DFT results

Mo_Ru at the RuAl(110)/α-quartz SiO2(0001) coincidence interface with O-terminated SiO2, one solute atom per 1.26 nm², matched at 10:6 surface cells, rotated by 0°, SiO2 strained by 1.1% and -1%; r2SCAN (remark: not checked against measurements; an idealized interface, with no sites tried inside the SiO2; the partner has distorted; may not be fully relaxed; the host has moments that may be an artifact; the interface was relaxed in a higher electronic state; the conductor would break within itself first; the fracture surfaces are metastable; the bare oxygen-rich face may have a lower form); bulk-to-free-surface segregation energy of a substitutional solute, bulk RuAl to RuAl fracture surface (negative ⇒ segregation favoured) -2.00 eV